crystal & space group & case & method & result \\
\hline
gallium gold oxide (Ga$_3$AuO$_6$) & P-1, no. 2 & at the lattice parameters of Sc$_3$AuO$_6$ & r²SCAN & calculated E$_g$^dir 2.066 eV \\
NiCo2Si2 & Pmma & - & GGA-PBEsol & calculated E$_{gap}$ 0.0 eV \\
zirconium tantalum carbide (ZrTa$_7$C$_4$) & Pm, no. 6 & - & r²SCAN & volume per atom 14 Å3/atom \\
NaLiRaSnTe4 & I-4 & - & HSE & volume per atom 36 Å3/atom \\
ZnCaSSe & P6$_3$mc, no. 186 & - & HSE & average electron effective mass 0.19 mₑ \\
intermetallic LaAgPb$_2$Al & I-4m2, no. 119 & - & BEEF-vdW & volume per atom 28 Å3/atom \\
CdLi$_2$SiSe$_3$Te & Cm, no. 8 & - & MS2 & volume per atom 25 Å3/atom \\
C$_3$H$_3$BrN$_2$O$_3$ & P2$_1$/m, no. 11 & - & LDA & calculated E$_{gap}$ 3.1 eV \\
Pd7Cd & Fm-3m & +2.4% biaxial strain in the (110) plane & PET-OMat-S (machine-learned potential) & volume per atom 16 Å3/atom \\
intermetallic Ni$_3$Mo$_2$Al & P4/mmm, no. 123 & - & r²SCAN & crystallographic density D$_x$ 8.762 g cm⁻³; average nearest-neighbor distance ⟨d$_{NN}$⟩ 2.553 angstrom; lattice parameter a 2.651 angstrom; c 10.65 angstrom; mean bond length between the Ni site and its 14 nearest neighbours 2.741 angstrom \\
Al$_4$NSb$_3$ & Cm, no. 8 & - & r²SCAN & formation energy per atom -0.2 eV/atom \\
Zn$_4$HgS$_3$Se$_2$ & Imm2, no. 44 & -2.4% (100) biaxial strain & HSE & volume per atom 22 Å3/atom \\